1. Co<sub>3</sub>Au<sub>3</sub>Sn<sub>2</sub> [Pm, no. 6], uniaxial strain ∥ [010]: +2%: PBEsol average volume per atom 15.6 A^3/atom
2. monoclinic Ba<sub>2</sub>BiSbO<sub>6</sub>: LDA direction-averaged hole mass m<sub>h</sub> (harmonic mean) 0.827 m0
3. RuCu<sub>11</sub> [C2/m, no. 12]: HSE06 average volume per atom 12.1 A^3/atom
4. SrRu<sub>2</sub>O<sub>6</sub> [P-31m, no. 162]: r²SCAN average volume per atom 13.6 A^3/atom
5. Ta<sub>2</sub>O<sub>5</sub> [C2/m, no. 12], [001]–[010] shear strain: +4.5%: PBEsol strong-absorption onset (α = 10 μm⁻¹) 3.737 eV, reflectance R at λ = 589 nm 13.01 %, n(589 nm) 2.128, Im(ñ) at 589 nm 0.000, n(193 nm) 1.917, Im(ñ) at 193 nm 1.258 [observed: unstrained Ta2O5 (phase not stated): refractive index 2.24 (single crystal, at 514.5 nm)]
6. Sn3O4 [P21/c], +1.5% uniaxial strain along [001]: B3LYP calculated minimum direct band gap 3.383 eV
7. ScCrB<sub>4</sub> [Cmmm, no. 65]: PET-OMat-S (machine-learned potential) (remark: without LO-TO splitting) highest phonon wavenumber at q = 0 (without LO–TO splitting) 994 1/cm
8. RuO<sub>4</sub> [C2/c, no. 15], under 3 GPa pressure: PET-OMat-S+D3(BJ) (machine-learned potential) average volume per atom 13.6 A^3/atom
9. Ba<sub>3</sub>Sr<sub>3</sub>Pb<sub>2</sub>SbGe<sub>3</sub> [C2, no. 5], biaxially strained by -1% in the (010) plane: HSE12s density of states within about 0.4 eV of the Fermi energy 0.446 states/eV per atom
10. Cd<sub>2</sub>GeSiN<sub>4</sub> [I-42m, no. 121]: PET-OMat-S (machine-learned potential) average volume per atom 12.8 A^3/atom
11. Sc6NiPt3Cu6 [P-6], at 6 GPa: HSE06 density of states within about 0.4 eV of the Fermi energy 0.488 states/eV per atom
12. Rn [P6<sub>3</sub>/mmc, no. 194]: r2SCAN+D3(BJ) calculated band gap 5.52 eV
13. EuHgPb [P63mc]: MACE-MPA-0 (machine-learned potential) enthalpy of formation -0.47 eV/atom
14. Sb3AlN2As2 [P3m1]: r2SCAN+SOC enthalpy of formation 0.02 eV/atom
15. Ca<sub>2</sub>HfNb<sub>3</sub>Ir<sub>4</sub> [C222, no. 21]: LDA density of states within about 0.2 eV of the Fermi energy 0.404 states/eV per atom
16. NaUO<sub>3</sub> [Pm-3m, no. 221]: TM enthalpy of formation -2.84 eV/atom [observed: NaUO3 (phase not stated): formation enthalpy -1494.9 kJ/mol (298.15 K, weighted average, selected value, solution calorimetry)]
17. Al<sub>3</sub>MoC<sub>4</sub> [R-3m, no. 166]: PET-MAD-S 1.6 (machine-learned potential) VRH shear modulus G 80.91 GPa, VRH Young's modulus 216.6 GPa, single-crystal elastic constant C11 317.2 GPa, single-crystal elastic constant C12 179.6 GPa, single-crystal elastic constant C13 166.5 GPa, single-crystal elastic constant C33 354.8 GPa
18. AlGaSSe<sub>2</sub> [P4<sub>3</sub>, no. 78]: HSE06 enthalpy of formation -0.87 eV/atom
19. cubic BaTiO<sub>3</sub> [Pm-3m, no. 221]: GW (G₀W₀@PBE) calculated minimum direct band gap 3.187 eV [observed: band gap 3.41 eV (thermal gap from high-temperature equilibrium conductivity (above 600 C), conductivity minimum vs PO2)]
20. Cu3Au-type TiPt<sub>3</sub>, ε = +1% along [001], all other strain components zero: rMS-RPBEl elastic strain energy 1.672 meV/atom, uniaxial stress (+ tensile, − compressive) 3.741 GPa
21. BaSrO<sub>2</sub> [P-6m2, no. 187]: PBEsol minimum optical phonon frequency ω<sub>min</sub> at the Γ point (imaginary modes negative) 98.43 1/cm, one-third of the trace of the high-frequency dielectric tensor 4.372, polarization-averaged long-wavelength refractive index 2.091, signed birefringence (n<sub>ε</sub> − n<sub>ω</sub>) 0.045
22. AlVTa2O8 [I-4]: HSE06 maximum local spin moment 1.833 Bohr magnetons
23. Pt<sub>3</sub>Se<sub>2</sub> [R32, no. 155]: optB86b-vdW enthalpy of formation -0.03 eV/atom
24. Na2PtO3 [C2/m]: CAM-B3LYP calculated band gap 6.39 eV